DFT results

Within DFT-HSE06, Sc4Pt2CuZn [R-3m] is found to have a DOS near E_F (about ±0.2 eV) of 0.451 states/eV per atom.
Within DFT (LDA), a neutral potassium vacancy (13-fold site) in K5AgO2Cl2 [Cmmm, orthorhombic] (30-atom supercell) is found to have a net magnetic moment of the simulation cell (spin only) of 1 Bohr magnetons and a maximum atom-resolved spin moment of 0.179 Bohr magnetons.
Within DFT (LDA), a Pd3Ni(100) slab [I4/mmm, tetragonal] (7.6 Å thick) is found to have a work function Φ of 5.43 eV.
a Ti4IrRh(101) slab [P4/mmm, tetragonal] (5.8 Å thick) was studied in DFT-r2SCAN, where its work function Φ equals 3.24 eV.
Within DFT-PBEsol, a Ba4SbTe2Cl(100) slab [I4/mmm, tetragonal] (3.4 Å thick) is found to have a γ_surf of 0.37 J m-2.
Within HSE06+D3, a two-dimensional (2D) nanosheet of WSTe [Pm, monoclinic] (1 layer thick) is found to have a cleaving energy of 0.35 J m-2.
The (001) surface of Pb2PdCl6 [P21/c] (4.0 Å film) was studied in r2SCAN+rVV10, where its ionisation energy equals 6.87 eV.
A (101) film of Zr4GaSi (about 8 Å thick (on the ordered crystal's own axes), with Al for the outermost Ga) was studied in DFT-PBEsol, where its average distance from each atom to its closest neighbor equals 2.735 angstrom, its thickness excluding van der Waals radii equals 6.718 angstrom and its nearest-neighbor distance between a substituted site and the rest of the film equals 2.735 angstrom.
Within DFT (LDA), a neutral iridium-on-indium antisite defect in Sr2Ir2InSi [P4mm, tetragonal] (24-atom supercell) (remark: doubtful: the average over energy may be far from the value at the Fermi level itself, and can even change the other way) is found to have a DOS near E_F (about ±0.4 eV) of 0.445 states/eV per atom.
Within DFT-HSE06, a PbClI(100) slab [P4/nmm, tetragonal] (7.1 Å thick) is found to have an ionisation energy of 7.24 eV.
Within DFT-PBEsol, PdPtNi2Ge2 [P2_1/m, monoclinic] is found to have an E_form of -0.47 eV per atom.
Ba2LaZrO6 [C2/m] was studied in DFT-HSE06, where its DOS near E_F (about ±0.4 eV) equals 0.798 states/eV per atom.
Cs3RbLi2Sb2 [Pm] was studied in DFT (LDA) (remark: doubtful: it includes the strain energy of another functional's geometry), where its E_form equals -0.51 eV per atom.
Within DFT-PBEsol, a neutral Pt-on-Mg antisite in Mg3Y3PtCuZn [P3] (27-atom cell, from the pure elements) is found to have a defect formation enthalpy ΔH_f of -1.30 eV.
Within DFT-PBEsol, Ru4IrNi2 [P3m1, trigonal] is found to have a DOS near E_F (about ±0.4 eV) of 1.147 states/eV per atom, a G_H of 144.5 GPa, an E_Hill of 375.9 GPa, an elastic modulus C11 of 543.5 GPa, an elastic modulus C12 of 215.2 GPa and an elastic modulus C13 of 187.5 GPa.
Within PET-MAD-S 1.6 (machine-learned potential), Ba3In2As4 [C2/m, monoclinic] is found to have a cell volume per atom of 31.8 Å3/atom.